DFT results

When gaseous ClF (name: chlorine monofluoride) is calculated with ωB97M-V//ωB97X-D3(BJ), the change in cation energy upon geometry optimization from the neutral structure is -0.16 eV and the energy of the optimised anion relative to the vertically formed anion is -1.95 eV.
We ran ωB97M-V//ωB97X-D3(BJ) on gaseous BN (name: boron mononitride) and found that its change in cation energy upon geometry optimization from the neutral structure is -0.28 eV and its energy of the optimised anion relative to the vertically formed anion is -0.07 eV.
We ran ωB97M-V//ωB97X-D3(BJ) on gaseous MoCp2(NH2)2 (name: diamidobis(cyclopentadienyl)molybdenum) and found that its energy change on relaxation and rearrangement of the cation after vertical ionization is -0.50 eV.
We ran ωB97M-V//ωB97X-D3(BJ) on gaseous ZrCl2Br (name: bromodichlorozirconium) and found that its change in cation energy upon geometry optimization from the neutral structure is -0.21 eV.
We ran ωB97M-V//ωB97X-D3(BJ) on gaseous MoCpH(CO)2 (name: dicarbonyl(cyclopentadienyl)hydridomolybdenum) (remark: a ground state's spin is unsure) and found that its change in cation energy upon geometry optimization from the neutral structure is -0.35 eV and its energy of the optimised anion relative to the vertically formed anion is -0.41 eV.
When gaseous Zn(EtCp) (name: (ethylcyclopentadienyl)zinc) is calculated with ωB97M-V//ωB97X-D3(BJ), the change in cation energy upon geometry optimization from the neutral structure is -0.37 eV and the energy of the optimised anion (weakly bound fragments) relative to the anion at the neutral geometry is -0.56 eV.
When gaseous AsCl2Br (name: bromodichloroarsine) is calculated with ωB97M-V//ωB97X-D3(BJ), the change in cation energy upon geometry optimization from the neutral structure is -0.38 eV and the energy of the optimised anion relative to the vertically formed anion is -1.53 eV.
When gaseous In(OSiH3) (name: (siloxo)indium) is calculated with ωB97M-V//ωB97X-D3(BJ), the change in cation energy upon geometry optimization from the neutral structure is -0.51 eV and the energy of the optimised anion relative to the vertically formed anion is -0.12 eV.
When gaseous Co(CO)(NO)(SMe2) (name: carbonyl(dimethyl sulfide)(nitrosyl)cobalt) is calculated with ωB97M-V//ωB97X-D3(BJ) (remark: spin-contaminated), the change in cation energy upon geometry optimization from the neutral structure is -0.32 eV.
We ran ωB97M-V//ωB97X-D3(BJ) on gaseous InMe2(PH3) (name: dimethyl(phosphine)indium) and found that its change in cation energy upon geometry optimization from the neutral structure is -0.96 eV and its energy of the optimised anion (weakly bound fragments) relative to the anion at the neutral geometry is -0.53 eV.
When gaseous MoCl3(NEtMe) (name: trichloro(ethylmethylamido)molybdenum) is calculated with ωB97M-V//ωB97X-D3(BJ), the change in cation energy upon geometry optimization from the neutral structure is -0.43 eV and the energy of the optimised anion relative to the vertically formed anion is -0.71 eV.
We ran ωB97M-V//ωB97X-D3(BJ) on gaseous ReF6 (name: rhenium hexafluoride) and found that its change in cation energy upon geometry optimization from the neutral structure is -0.37 eV and its energy of the optimised anion relative to the vertically formed anion is -0.42 eV.
When gaseous MoO(NH2) (name: amidooxomolybdenum) is calculated with ωB97M-V//ωB97X-D3(BJ), the change in cation energy upon geometry optimization from the neutral structure is -0.13 eV and the energy of the optimised anion relative to the vertically formed anion is -0.04 eV.
When gaseous SbHMe2 (name: hydridodimethylantimony) is calculated with ωB97M-V//ωB97X-D3(BJ), the change in cation energy upon geometry optimization from the neutral structure is -0.52 eV.
When gaseous W(CO)2(N2) (name: dicarbonyl(dinitrogen)tungsten) is calculated with ωB97M-V//ωB97X-D3(BJ), the change in cation energy upon geometry optimization from the neutral structure is -0.37 eV and the energy of the optimised anion relative to the vertically formed anion is -0.05 eV.
We ran ωB97M-V//ωB97X-D3(BJ) on gaseous MoF3Cl2 (name: dichlorotrifluoromolybdenum) and found that its change in cation energy upon geometry optimization from the neutral structure is -0.45 eV and its energy of the optimised anion relative to the vertically formed anion is -0.51 eV.
We ran ωB97M-V//ωB97X-D3(BJ) on gaseous MoMeF3 (name: trifluoro(methyl)molybdenum) and found that its change in cation energy upon geometry optimization from the neutral structure is -0.44 eV and its energy of the optimised anion relative to the vertically formed anion is -0.97 eV.
We ran ωB97M-V//ωB97X-D3(BJ) on gaseous SiMe2(OH)2 (name: dihydroxydimethylsilane) and found that its change in cation energy upon geometry optimization from the neutral structure is -0.91 eV.
We ran ωB97M-V//ωB97X-D3(BJ) on gaseous GaH(NMe2) (name: (dimethylamido)hydridogallium) and found that its change in cation energy upon geometry optimization from the neutral structure is -1.25 eV and its energy of the optimised anion relative to the vertically formed anion is -0.47 eV.
When gaseous BMe3(AsH3) (name: (arsine)trimethylboron) is calculated with ωB97M-V//ωB97X-D3(BJ), the change in cation energy upon geometry optimization from the neutral structure is -1.11 eV.
We ran ωB97M-V//ωB97X-D3(BJ) on gaseous butyrolactone (name: γ-butyrolactone) and found that its change in cation energy upon geometry optimization from the neutral structure is -0.31 eV.
When gaseous GaH(NH3) (name: amminehydridogallium) is calculated with ωB97M-V//ωB97X-D3(BJ), the change in cation energy upon geometry optimization from the neutral structure is -0.37 eV.
When gaseous AsFBr (name: bromofluoroarsenic) is calculated with ωB97M-V//ωB97X-D3(BJ), the change in cation energy upon geometry optimization from the neutral structure is -0.17 eV.
When gaseous SnF2Br (name: bromodifluorotin) is calculated with ωB97M-V//ωB97X-D3(BJ), the change in cation energy upon geometry optimization from the neutral structure is -0.99 eV and the energy of the optimised anion relative to the vertically formed anion is -0.67 eV.